Computed values

Si8CGe7 in No. 25, neutral V(Si) (site 2 of 6), 32-atom host supercell, chemical potentials taken from the elemental phases
functional: HSE06
remark: doubtful: it includes the strain energy of another functional's geometry
ΔE_f: 2.68 eV

CaLa3Se4 (calcium lanthanum selenide) in No. 221, neutral La(Ca), 32-atom host supercell, chemical potentials taken from the elemental phases
functional: r2SCAN+D3(BJ)-ATM
remark: doubtful: it includes the strain energy of another functional's geometry
ΔE_f: -0.16 eV

La2PtZn3Ga4 in P-4m2, neutral Zn-on-La antisite, 30-atom cell, from the pure elements
functional: PET-MAD-S 1.6 (machine-learned potential)
ΔE_f: 3.69 eV

BaZrWN4 (barium zirconium tungsten nitride) in No. 11, neutral V(N) (site 2 of 3), 28-atom host supercell, chemical potentials taken from the elemental phases
functional: SevenNet-l3i5 (machine-learned potential)
ΔE_f: 2.74 eV

intermetallic YAg9Bi2 in No. 12, neutral Y(Ag) (site 1 of 3), 36-atom host supercell, chemical potentials taken from the elemental phases
functional: HSE06
remark: doubtful: it includes the strain energy of another functional's geometry
ΔE_f: -0.96 eV

PtGeS2Se in C2/m, neutral Ge-on-Se antisite, 30-atom cell, from the pure elements
functional: LDA
remark: doubtful: it includes the strain energy of another functional's geometry
ΔE_f: 1.50 eV

RhIn2S4 (rhodium indium sulfide) in No. 74, neutral V(In) (4-fold site), 28-atom host supercell, chemical potentials taken from the elemental phases
functional: MS-B86bl
remark: doubtful: it includes the strain energy of another functional's geometry
ΔE_f: 0.03 eV

Ga8N3P3Sb2 in No. 6, neutral Li(i), 32-atom host supercell, chemical potentials taken from the elemental phases
functional: PBEsol
ΔE_f: -0.80 eV

Ta2WTiC4 in Cmmm, neutral Ta-on-W antisite, 32-atom cell, from the pure elements
functional: r2SCAN+SOC
remark: doubtful: it includes the strain energy of another functional's geometry
ΔE_f: -1.79 eV

ordered Ba0.75Ca0.25 in No. 225, neutral Ca(i), Ba-rich limit, 32-atom supercell
functional: HSE06
remark: doubtful: it includes the strain energy of another functional's geometry
ΔE_f: 1.58 eV

Ta2WMoN4 (tantalum tungsten molybdenum nitride) in No. 10, neutral V(Ta) (site 2 of 2), 32-atom host supercell, chemical potentials taken from the elemental phases
functional: BEEF-vdW
remark: doubtful: it includes the strain energy of another functional's geometry
ΔE_f: 1.49 eV

Zn3InFeO6 in R3m, neutral O vacancy (site 5 of 6), 33-atom cell, from the pure elements
functional: r2SCAN
remark: not the ground state; doubtful: it includes the strain energy of another functional's geometry
ΔE_f: 4.45 eV

Nb3WS8 (niobium tungsten sulfide) in No. 8, neutral B(i), 36-atom host supercell, chemical potentials taken from the elemental phases
functional: rVV10
ΔE_f: 0.33 eV

Sc4Pd2CuGa in R-3m, neutral Cu-on-Ga antisite, 32-atom cell, from the pure elements
functional: PBEsol
ΔE_f: 0.80 eV

Sc4AuSeS2 in No. 10, neutral Se(S) (site 1 of 2), 32-atom host supercell, chemical potentials taken from the elemental phases
functional: r2SCAN
ΔE_f: 0.66 eV

intermetallic Mo4Al3 in No. 139, neutral V(Al) (next to 4 Al and 10 Mo), Al-rich limit, 35-atom supercell
functional: PBEsol
ΔE_f: 3.51 eV

intermetallic Ca3Ru4Ga4 in No. 217, neutral Ca(Ru), 33-atom host supercell, chemical potentials taken from the elemental phases
functional: HSE06
remark: doubtful: it includes the strain energy of another functional's geometry
ΔE_f: 1.55 eV

Pd5AuIn4 in P4/mmm, neutral Au vacancy, 40-atom cell, from the pure elements
functional: PBEsol
ΔE_f: 1.10 eV

Hf2Co12P7 (hafnium cobalt phosphide) in No. 174, neutral V(P) (site 1 of 3), 42-atom host supercell, chemical potentials taken from the elemental phases
functional: HSE06
remark: doubtful: it includes the strain energy of another functional's geometry
ΔE_f: 0.78 eV

ordered Ag7Sn0.5Ge0.5 in No. 38, neutral V(Ag) (site 5 of 7), 32-atom host supercell, chemical potentials taken from the elemental phases
functional: r2SCAN
ΔE_f: 0.93 eV

Hf3Ta2NbN6 (hafnium tantalum niobium nitride) in No. 156, neutral V(Hf) (site 2 of 3), 48-atom host supercell, chemical potentials taken from the elemental phases
functional: HSE06
remark: doubtful: it includes the strain energy of another functional's geometry
ΔE_f: 2.48 eV

BeCd3S2Te2 in No. 160, neutral V(Be), 32-atom host supercell, chemical potentials taken from the elemental phases
functional: r2SCAN
ΔE_f: 2.61 eV

SrAg8Ga4 in C2/m, neutral Ag vacancy (14-fold site), 26-atom cell, from the pure elements
functional: r2SCAN
ΔE_f: 0.51 eV

Ba2PdZn3Ga4 in P-4m2, neutral Ga-on-Zn antisite (4-fold site), 30-atom cell, from the pure elements
functional: HSE06
remark: doubtful: it includes the strain energy of another functional's geometry
ΔE_f: -0.42 eV

KBi2SbO6 in No. 146, neutral V(K), 40-atom host supercell, chemical potentials taken from the elemental phases
functional: HSE06
remark: doubtful: it includes the strain energy of another functional's geometry
ΔE_f: 3.07 eV

CsCu4S3 in P4/mmm, neutral O interstitial, 32-atom cell, from the pure elements
functional: PBEsol
ΔE_f: -0.99 eV

intermetallic Y5Sc3 in No. 99, neutral V(Sc) (next to 6 Sc and 6 Y), Sc-rich limit, 32-atom supercell
functional: PBEsol
ΔE_f: 1.65 eV

intermetallic PdIn6 in No. 123, neutral Pd(In) (site 3 of 3), Pd-rich limit, 28-atom supercell
functional: HSE06
remark: doubtful: it includes the strain energy of another functional's geometry
ΔE_f: -1.10 eV

Hg3ZnSe2Te2 in R3m, neutral Hg-on-Se antisite (next to 1 Hg and 3 Zn), 32-atom cell, from the pure elements
functional: r2SCAN+D3(BJ)
ΔE_f: 2.56 eV

ZrCo3Si2 (zirconium cobalt silicide) in No. 191, neutral C(i), 36-atom host supercell, chemical potentials taken from the elemental phases
functional: r2SCAN+rVV10
ΔE_f: 1.46 eV

In3Ga4P3As4 in No. 160, neutral In(Ga) (site 4 of 4), 42-atom host supercell, chemical potentials taken from the elemental phases
functional: r2SCAN
ΔE_f: 0.20 eV

Y3Mn2Ge7 (yttrium manganese germanide) in No. 10, neutral V(Mn), 24-atom host supercell, chemical potentials taken from the elemental phases
functional: PET-OMat-S (machine-learned potential)
ΔE_f: 0.55 eV